Calculated properties

When a 2D slab of Sn₃PtSe₈ (C2/m) (number of layers: 1) is calculated with LAK, the ionization energy is 6.14 eV. We ran DFT (r2SCAN) on the (100) TiWO₅ surface (Pmn2₁) (9.5 Å slab) and found that its ionization energy is 6.85 eV. We ran DFT-PBEsol on the (111) surface of diamond cubic Si (Fd-3m) (15.8 Å film, hydrogen-capped) and found that its ionization energy is 4.71 eV. When a 2D slab of WSTe is calculated with DFT (r2SCAN) (remark: doubtful), the ionization energy is 5.87 eV. We ran LAK on the (010) β-NaFeO2-type MgSiN₂ surface (16.2 Å slab) and found that its ionization energy is 5.74 eV. When the (0001) ilmenite-type MgTiO₃ surface (18.5 Å slab) is calculated with DFT-PBEsol, the ionization energy is 5.94 eV. When a sheet of Bi4Sb4Se7STe4 is calculated with DFT-PBE (remark: doubtful), the ionization energy is 5.57 eV. When a sheet of Zr3S4Se2 is calculated with DFT-PBEsol, the ionization energy is 5.93 eV.